Computed values

short-circuited TiN(111)/Hf0.5Zr0.5O2(001)/TiN(111) capacitor with a polar Pca2_1 film and Ti-terminated electrodes, thickness 8 cation planes, ordered alloy, rock-salt TiN strained to the film's in-plane lattice, abrupt single-domain, P relative to the cubic fluorite reference, Ru in place of the metal of the top interface's first electrode plane, P oriented toward the top interface by TASK on r²SCAN+rVV10 geometries (remark: the same calculation in HSE06 missed its lab check) → electron barrier (interface that the polarization points away from) 1.43 eV, electron barrier (interface that the polarization points toward) 3.08 eV, hole barrier (interface that the polarization points away from) 3.97 eV, hole barrier (interface that the polarization points toward) 2.32 eV